Simulation summary

crystal & symmetry & system & experimental value & functional & remark & result \\
\hline
CaCd$_3$O$_4$ & Imm2, #44 & temperature: 300 & - & Boltzmann equation in PET-MAD, on a structure that the potential relaxed and DFT didn't & - & share of the lattice thermal conductivity that is tunnelling between modes at 300 K by the Boltzmann equation in a learned potential 1.90 %; share of the heat-carrying phonons' scattering that is by four-phonon collisions at 300 K by the Boltzmann equation in a learned potential 10.6 %; free path beyond which half of the heat is carried at 300 K by the Boltzmann equation in a learned potential 90.7 nm; lattice thermal conductivity along a at 300 K by the Boltzmann equation in a learned potential 10.68 W/(m K); lattice thermal conductivity along b at 300 K by the Boltzmann equation in a learned potential 18.77 W/(m K); lattice thermal conductivity along c at 300 K by the Boltzmann equation in a learned potential 7.69 W/(m K) \\
ordered ZnSn$_{0.5}$Si$_{0.5}$As$_2$ & I$\bar{4}$, #82 & - & - & r2SCANh & - & volume 23.2 Å³ per atom \\
ordered Mg$_{0.25}$Cd$_{0.25}$Zn$_{0.5}$Se & I$\bar{4}$2m, #121 & - & - & HSE06 hybrid DFT & - & computed band gap 2.35 eV \\
Rb$_3$Au$_4$ & Cmcm, #63 & - & - & r2SCAN meta-GGA & - & width of the hyperbolic range of photon energy 0.00 eV; chroma C* 6; lightness L* 69; redness a* -5; yellowness b* 3; least plasma energy over polarisations 1.91 eV \\
Cu4MnTe4 & I-42m & - & - & DFT (PBEsol) & - & mean spin polarisation of a current that phonons alone scatter 79 %; largest spin polarisation along any direction of a current that phonons alone scatter 80 %; size of the mean spin polarisation of a current that phonons alone scatter 79 %; phonon-limited resistivity at 300 K along the best direction 56.28 μΩ cm \\
beta-Nb2N & P-31m & (20-21) surface & - & r2SCAN meta-GGA & - & surface energy 2.75 J/m² \\
Hf$_2$AlC MAX phase & - & - & density 9.94 g/cm³ (theoretical density from lattice parameters) & DFT (PBEsol) & - & density 10.10 g/cm³; energy above competing phases 7 meV/atom; states at Fermi level 0.27 per eV per atom \\
LiPdAl$_2$ & Fm$\bar{3}$m, #225 & - & - & phonons alone in r2SCAN, at 300 K & - & mean free path of electrons at 300 K in r2SCAN, with any correction for spin-orbit coupling 19.9 nm; phonon-limited resistivity at 300 K 5.80 μΩ cm \\
BaLaMgRuO6 & I-4 & (211) surface & - & r2SCAN meta-GGA & may be polar & surface energy 1.40 J/m² \\
HgZn2Te3 & Imm2 & temperature: 300 & - & r2SCAN meta-GGA & - & lattice thermal conductivity in its best direction at 300 K by the Boltzmann equation in r2SCAN 2.60 W/(m K); mean lattice thermal conductivity with one isotope of each element at 300 K by the Boltzmann equation in r2SCAN 2.25 W/(m K); share of the heat-carrying phonons' scattering that is by four-phonon collisions at 300 K by the Boltzmann equation in r2SCAN 25.6 %; free path beyond which half of the heat is carried at 300 K by the Boltzmann equation in r2SCAN 90.9 nm; lattice thermal conductivity along a at 300 K by the Boltzmann equation in r2SCAN 2.01 W/(m K); lattice thermal conductivity along b at 300 K by the Boltzmann equation in r2SCAN 2.60 W/(m K) \\
Na$_3$Sr$_2$TaO$_6$ & Fddd, #70 & - & - & PBE0 & - & net moment 0.00 μB per atom \\
Ba2Zn6Ge3 & P-62m & - & - & anisotropic Eliashberg theory in r2SCAN & - & superconducting temperature by anisotropic Eliashberg theory in r2SCAN, with any correction for spin-orbit coupling 2.0 K \\